Simulation summary

(Nb, Li)-codoped rock-salt MgO (1 Nb and 3 Li replacing Mg, 16 formula units), lowest arrangement found, stress-free, space group Fmm2, pseudocubic axes a ≤ b ≤ c, single domain at 0 K and fixed strain / r²SCAN+rVV10 with PBEsol's Born charges and ε∞ (remark: this method missed its lab check; r2SCAN+rVV10 misses the rise in permittivity seen in real (Be,Mg)O films) / static relative permittivity εr (lowest principal value) 12.7 / middle eigenvalue of the static dielectric tensor 12.9 / static dielectric constant εs (largest principal component) 13.6
a (001) superlattice of rock-salt MgO and BeO, 2 and 1 cation planes in turn, stress-free, space group Cm, pseudocubic axes a ≤ b, single domain at 0 K and fixed strain / r²SCAN+rVV10 with PBEsol's Born charges and ε∞ (remark: not checked against measurements; the rock-salt cell is probably only metastable; functionals give different forms of the rock-salt cell; functionals disagree over twofold along one direction; functionals disagree on how polar it is; r2SCAN+rVV10 misses the rise in permittivity seen in real (Be,Mg)O films) / static relative permittivity εr (lowest principal value) 7.49 / middle eigenvalue of the static dielectric tensor 7.73 / static dielectric constant εs (largest principal component) 9.91
perovskite CaTiO3 with 1 Ca replaced by Na and 1 O by F in a supercell of 8 formula units, lowest-energy config. found, stress = 0, SG Pm, pseudocubic a ≤ b ≤ c, single domain, 0 K, const. strain / PBEsol (remark: the same calculation in r2SCAN+rVV10 missed its lab check; the perovskite cell's tilts and polarity may come from its cation order; functionals disagree over twofold along one direction; the cell is polar, so this may be a frozen ferroelectric's response; r2SCAN+rVV10 overestimates undoped CaTiO3's permittivity) / static relative permittivity εr (lowest principal value) 63.0 / middle eigenvalue of the static dielectric tensor 231 / static dielectric constant εs (largest principal component) 337
anatase TiO2 with 2 La for Ti and 1 W for Ti in 16 formula units, lowest arrangement found, stress-free, space group P1, the ideal anatase cell's axes a ≤ b, single domain at 0 K and fixed strain / r²SCAN+rVV10 with PBEsol's Born charges and ε∞ (remark: this method missed its lab check; the cell is polar, so this may be a frozen ferroelectric's response) / static relative permittivity εr (lowest principal value) 23.4 / middle eigenvalue of the static dielectric tensor 43.2 / static dielectric constant εs (largest principal component) 54.1
a (111) superlattice of perovskite CaTiO3 and CaZrO3, 3 and 1 cation planes in turn, stress-free, space group P21/c, pseudocubic axes a ≤ b ≤ c, single domain at 0 K and fixed strain / LDA (remark: the same calculation in r2SCAN+rVV10 missed its lab check; r2SCAN+rVV10 overestimates undoped CaTiO3's permittivity) / static relative permittivity εr (lowest principal value) 87.4 / middle eigenvalue of the static dielectric tensor 100 / static dielectric constant εs (largest principal component) 100
rutile-phase TiO2 doped substitutionally with 1 In in place of Ti and interstitially with 1 H per 16 formula units, lowest-energy arrangement identified, unstressed, P1, a ≤ b in the ideal rutile setting, single-domain constant-strain response at 0 K / PBEsol (remark: the same calculation in r2SCAN+rVV10 missed its lab check; the rutile cell can't hold a distortion that may lower it; the cell is polar, so this may be a frozen ferroelectric's response; undoped rutile TiO2 comes out much too soft) / static relative permittivity εr (lowest principal value) 149 / middle eigenvalue of the static dielectric tensor 189 / static dielectric constant εs (largest principal component) 380
Y-substituted anatase TiO2 with 2 Y on the Ti sublattice and 1 vacancy on the O sublattice per 24 f.u., most stable arrangement found, zero stress, space-group symmetry Pm, ideal anatase cell axes ordered a ≤ b, clamped single domain, 0 K / LDA (remark: the same calculation in r2SCAN+rVV10 missed its lab check; a very soft mode makes the permittivity uncertain along one axis; functionals disagree over twofold along one direction) / static relative permittivity εr (lowest principal value) 24.0 / middle eigenvalue of the static dielectric tensor 47.0 / static dielectric constant εs (largest principal component) 212
perovskite CaTiO3 with 1 Ca replaced by La and 1 Ti by Sc in a supercell of 8 formula units, one special quasirandom structure, stress-free geometry, space group P1, pseudocubic a ≤ b ≤ c, mechanically clamped single domain at 0 K / PBEsol (remark: the same calculation in r2SCAN+rVV10 missed its lab check; the perovskite cell's tilts and polarity may come from its cation order; a very soft mode makes the permittivity uncertain along one axis; functionals disagree on how polar it is; the cell is polar, so this may be a frozen ferroelectric's response; r2SCAN+rVV10 overestimates undoped CaTiO3's permittivity) / static relative permittivity εr (lowest principal value) 123 / middle eigenvalue of the static dielectric tensor 142 / static dielectric constant εs (largest principal component) 289